First-principles data

At the rev-vdW-DF2 level, trigonal SiC in P3m1, trigonal shows a cell length a of 2.779 Å, a c lattice constant of 19.28 Å, a theoretical density of 3.099 g/cc, an average nearest-neighbor distance of 1.806 Å and a shortest interatomic distance involving Si of 1.765 Å. Experimentally, SiC (6H, P63mc) has a density of 3210 kg/m³, or 3.21 g/cm³ (300 K).